First-principles data

F2 on the (001) face of fluorinated monoclinic HfO2 with 7.6 bridging F/nm², coverage 0.95 per nm², reacted: split into 2 × F (on Hf), 1 F-F bond opened
functional: r2SCAN+rVV10
remark: not checked against measurements; one of several forms of this termination; the surface is metastable, as it has a lower form; other products may be lower
energy change on reactive adsorption of the gas-phase molecule (negative if exothermic): -3.50 eV